Simulation summary

crystal, functional, remark, activation barrier from the adsorbed reactant [eV]
surface reaction CH3C(O)NCH_ads → CH3C(O)NC_ads + H_ads on single-crystal Ru(10-15), r²SCAN+rVV10//rev-vdW-DF2, the same calculation in rev-vdW-DF2 missed its lab check, 0.38
the reaction BHN(CH3)2* → N(CH3)2* + BH* on Mo(321), RPBE//rev-vdW-DF2, -, 0.74